Computed values

HSE06@PBE predicts that a free-standing 2D crystal of Si2CO2 (I-4m2, No. 119) (3-layer) has an EA of 4.0 eV.

BLYP gives M'-TaYO4(010) (thickness t = 10.8 Å) an EA of 3.1 eV.

r²SCAN predicts that monoclinic ZrO2(010) (P21/c, No. 14) (thickness t = 7.9 Å) has an EA of 1.3 eV. Experimentally, ZrO2 (phase not stated) has an electron affinity of 2.5 eV.

PBEsol gives Al2GaAs3(11-20) (P3m1, No. 156) (thickness t = 4.0 Å) an EA of 3.8 eV.

HSE06@PBE gives the (11-20) surface of CdZnSeTe (P3m1) (8.7 Å film) an EA of 3.8 eV.

WC predicts that Zn2HgMgO4(11-20) (P3m1, No. 156) (thickness t = 5.0 Å) has an EA of 3.9 eV.

PBE+D3(BJ) gives a free-standing 2D crystal of ordered In0.5Ga0.5Se (C2/m, No. 12) (layer count 1) an EA of 4.0 eV.

r²SCAN+D3(BJ)-ATM predicts that Hg2Cd3S3Se2(11-20) (R3m, No. 160) (thickness t = 6.4 Å) has an EA of 4.3 eV.